Computed values

ordered Hg0.25Cd0.75Te in P-43m, No. 215
functional: HSE06 with spin-orbit coupling
minimum direct gap minus fundamental gap from HSE06 with spin-orbit coupling: 0.00 eV
Eg(HSE06) − Eg(HSE06+SOC): 0.30 eV